Calculated properties

bare Ru(0001), Si atom (bonded to 3 Ru of the surface) of the adsorbed product of the step SiH2Cl* → SiH2* + Cl* (earlier: SiH2Cl2 dissociates at its bond to Cl), coverage 0.99 per nm² by r2SCAN+rVV10 (remark: two H had left the Si atom beforehand, which the equation doesn't show; the product may have lower forms) → smallest r(Si–Ru) to a substrate atom 2.33 Å, max. Si-Ru bond length (adsorbate-substrate) 2.35 Å, z − z(top heavy atom of the adsorbate-free surface) 1.7 Å